DFT results

Crystal & Space group & Case & Functional & Remark & Result \\
\hline
bare molybdenum(110) & - & reaction MoOCl4 → MoOCl3* + Cl* at a full inhibitor layer of (dimethylamino)trimethylsilane (bound by SiMe3(NMe2) → SiC5H14N* + ½ H2; 2.0 per nm²), less one molecule per cell,, A = 1.54 nm², P = 10 Pa & transition-state theory on rev-vdW-DF2//r2SCAN+rVV10 & not checked against measurements; an upper limit; with estimated vibrations & decadic logarithm of the reaction probability per incident molecule at 400 °C 0.0 \\
o-hafnium oxide & Pca2₁ & F atom occupying an O lattice site (FO), on O bonded to 3 Hf at 2.10 Å on average, magnetization 0 μB per cell at charge +1 and 1 μB per cell at charge 0 & DD-r2SCAN & one charge is never the lowest (negative U); such values missed their lab check & vertical optical ionization energy, electron to the conduction band, initial charge state 0 2.13 eV; vertical transition energy for radiative hole capture, initial charge state 0 4.74 eV \\
the gas-phase dissociative ionization e⁻ + InMe(NMe2)2 → InMe(NMe2) + NMe2⁺ + 2 e⁻ & - & - & PBE0-D3(BJ)//ωB97X-D3(BJ) & not checked against measurements; a ground state's spin is unsure; the ion is taken intact, though it has a lower isomer & thermochemical threshold at 0 K 11.00 eV \\
the reaction (MeCp)* → cyclo[C(CH2)CHCHCHCH]* + H* on Ru(0001) & - & - & harmonic transition-state theory on r2SCAN+rVV10//rev-vdW-DF2 & the same calculation in rev-vdW-DF2 missed its lab check on barriers & 200 °C forward rate constant, log10(k/s⁻¹) 12.0; 300 °C forward rate constant, log10(k/s⁻¹) 12.1; 400 °C forward rate constant, log10(k/s⁻¹) 12.3; common logarithm of the rate constant of the back reaction in s⁻¹ per site, at 300 °C and unit coverages 6.1 \\